Computed values

At the PBEsol level, AgGaS$_2$ (R-3m) (+1.5% shear strain between [11-20] and [1-100]) (remark: doubtful) shows a mean electron mass of 0.30 electron masses.

At the TASK level, InMgTiCl6 (P312) (remark: doubtful: the run may have ended in a false, metastable or unconverged electronic or spin state) shows a calculated band gap of 0.00 eV.

At the SevenNet-0 (machine-learned potential) level, Pt7Pb (Fm-3m) (+2% biaxial strain in the (110) plane, other dimensions held) shows an energy relative to the unstrained cell of 14.20 meV/atom and a mean in-plane stress, positive in tension of 6.722 GPa.

According to MS-PBEl, Ni12AlP3 (P4/mmm) (remark: doubtful: it includes the strain energy of another functional's geometry) has an energy of formation of -0.31 eV per atom.